CCSD(T)//PBE0-D3(BJ) run on the gas-phase reaction TaCl4(NHiPr) → TaCl4 + NHiPr (remark: not checked against measurements) finished: BDE at 298 K = 346.9 kJ/mol
PBE0-D3(BJ)//ωB97X-D3(BJ) run on gas-phase complex formed between MoOCl4 and NH3 prior to the addition step that gives Mo(NH2)(OH)Cl4, singlet state (remark: not checked against measurements) finished: enthalpy relative to the separated reactants at 298 K = -58.6 kJ/mol
PBE0-D3(BJ)//ωB97X-D3(BJ) run on gaseous SiMe(OEt)3, name: triethoxy(methyl)silane (remark: not checked against measurements) finished: vertical ionization energy = 9.42 eV, adiabatic ionisation potential (AIP) = 8.99 eV
r²SCAN ΔSCF on r²SCAN+rVV10 geometries run on silanol-terminated SiO2 (α-cristobalite, (101) face) with 4.9 single ≡Si–OH sites per nm², Si atom (in C4H11O3Si; bonded to 3 O, and to O of the surface) of the adsorbed product of the step O-Si(OEt)3* + H2O → O-Si(OH)(OEt)2* + EtOH (earlier: Si(OEt)4 binds at O-H and loses OEt as EtOH), adsorption density 0.61 nm⁻² (remark: not checked against measurements; the product may have lower forms) finished: core-level Si 2p3/2 binding-energy shift (relative to Si bonded to 4 O in gaseous Si(OEt)4) = 0.94 eV, initial-state part of the Si 2p3/2 shift (relative to Si bonded to 4 O in gaseous Si(OEt)4) = 1.40 eV, final-state (screening) part of the Si 2p3/2 shift (relative to Si bonded to 4 O in gaseous Si(OEt)4) = -0.46 eV
r²SCAN-D4//ωB97X-D3(BJ) run on gas-phase dissociative electron attachment e⁻ + Zr(NEt2)2 → Zr(NEt2)⁻ + NEt2 (remark: not checked against measurements; a ground state's spin is unsure) finished: thermodynamic energy threshold E_thr at 0 K = 3.22 eV
HSE06 run on a-InGaZnO (In:Ga:Zn = 1:1:2) with one O atom replaced by N, nearest neighbors of the original O atom: Ga (1.92 Å), Zn (1.94 Å), Zn (2.03 Å), In (2.20 Å), EF = EC, vs. ½N2 and ½O2 (remark: a learned potential made the glass; not checked against measurements, and a related check on crystals missed; a single hole may be bound too weakly; one site in one model) finished: charged-state formation energy (q = 0) = 4.95 eV
ωB97M-V/C-PCM//B3LYP-D4 run on reaction of HF with AlF2(H2O)–OAl(OH)2(H2O) (model compound for Al2O3) that cleaves the Al–O linkage in aqueous solution, 3 extra explicit H2O, [etchant] = 1 M, incoming ligand coordinates to the metal first (remark: this method missed its lab check; includes the metal's uptake of water; the metal may hold too few waters; forms with a further bridge, which can be much lower, were left out) finished: Gibbs free energy of the reactant complex relative to the separated reactants at 25 °C = -24.8 kJ/mol, activation free energy ΔG‡ from the isolated reactants to TS1 at 25 °C (H transfer with formation of the Al-F bond) = -10.6 kJ/mol, relative Gibbs energy ΔG of the intermediate (bond uncleaved, incoming non-water group bound to the metal, 25 °C, separated reactants as zero) = -39.7 kJ/mol, G_rel(TS2) at 25 °C (Al–O bond rupture, isolated reactants = 0) = -19.9 kJ/mol, G_rel of the product complex (25 °C, reference: infinitely separated reactants) = -35.3 kJ/mol
DD-PBE0 on HSE06 geometries run on alpha-Al2O3, Al vacancy paired with a C atom occupying an Al lattice site, charge 0, spin 1, about C1 symmetry, nucleus: Al with 6 O at 1.89 to 1.95 Å, part of the defect, 3.71 Å from the atom with the most spin (remark: the ground state is unsure) finished: ²⁷Al CQ = 3.77 MHz, N↑ − N↓ in the atom's Voronoi cell = 0.000 electrons
B2GP-PLYP-D3(BJ)//ωB97X-D3(BJ) run on gas-phase DEA channel SbBr2(NH2) + e⁻ → SbBr2 + NH2⁻ (remark: not checked against measurements) finished: thermodynamic energy threshold E_thr at 0 K = 2.11 eV
r²SCAN+rVV10 run on bare Mo(110) slab, reaction Mo(PhEt)2 → C16H19Mo* + H* (by C-H scission; Mo(PhEt)2 = bis(ethylbenzene)molybdenum) at a full inhibitor layer of butanal (bound by butanal → C4H7O* + ½ H2; 5.9 per nm²), less one molecule per cell,, cell footprint 1.54 nm² (remark: not checked against measurements) finished: energy of the transition state with respect to the separated reactants = 1.26 eV, activation energy from the adsorbed state = 1.95 eV, inhibitor-induced shift in transition-state energy (inhibited minus uninhibited surface, each at its best site) = 4.79 eV, energy change of reaction from isolated reactants to adsorbed products = 0.23 eV
rev-vdW-DF2 run on reaction TiI4* + SiI3* → TiI3* + SiI4* on Si-terminated C49-TiSi2(021) (axes a < c < b) (remark: this method puts whole depositions too far uphill; the surface itself rearranges; an adsorbate has partly split) finished: reaction energy for separately adsorbed reactants and products = 1.08 eV
RPBE//rev-vdW-DF2 run on elementary step CH3CC* + * → CH3* + C2* on Al-terminated RuAl(100) finished: Ea from the adsorbed reactant = 1.29 eV
r²SCAN-D4//ωB97X-D3(BJ) run on gas-phase silyl group transfer between Al(CH3)2Cl and Si2H6 producing Al(SiH3)(CH3)Cl and SiH3CH3 (remark: not checked against measurements) finished: enthalpy barrier at 298 K with respect to the free reactants on the singlet potential energy surface = 120.2 kJ/mol
LAK on r²SCAN geometries run on amorphous indium-gallium oxide (3:1 In:Ga), O atom (neighbours In at 2.08 Å (which has 4 O), In at 2.09 Å (4 O), In at 2.18 Å (6 O); 2.89 Å from the defect) at an O vacancy holding one H (charge 0; as H on metal; the missing O was bonded to 2 In and 1 Ga; nearest metals In at 2.0 Å, In at 2.1 Å, In at 3.4 Å, In at 3.5 Å and In at 3.7 Å) (remark: not checked against measurements; a learned potential made the glass; this form is never the stable one in HSE06) finished: ¹⁷O a_iso = -102 MHz, ¹⁷O hyperfine coupling Axx (smallest-magnitude principal value) = -79.0 MHz, ¹⁷O hyperfine principal value (intermediate in magnitude) = -80.0 MHz, largest-magnitude principal component of the oxygen-17 hyperfine interaction = -149 MHz
r²SCAN+rVV10 run on Sr-substituted m-phase Hf0.75Zr0.25O2 (P21/c) with a Sr cation fraction of 3.12% and a compensating O-vacancy fraction of 1.56%, zero stress, one Hf23Zr8SrO63 special quasirandom structure (SQS) finished: mean Sr charge state from Bader partitioning, positive for electron loss = 1.59 e, mean Hf charge state from Bader partitioning, positive for electron loss = 2.72 e, mean Zr charge state from Bader partitioning, positive for electron loss = 2.68 e, mean O charge state from Bader partitioning, positive for electron loss = -1.36 e
ωB97X-D3(BJ) run on gas-phase oxidative addition Ru(tmm)(CO)2 + SiH2Cl2 → Ru(SiH2Cl)(tmm)Cl(CO)2, tmm: trimethylenemethane finished: Ru Hirshfeld charge (product) = 0.32 e